## CdHgTe2 (R3m), Al_Hg, 1 out of 7
GGA-PBE results
cell parameter a: 4.689 Å
unit-cell parameter c: 22.93 Å
mean dopant-site bond length (CN = 4): 2.686 Å
relative variation of the volume per atom: -0.596 %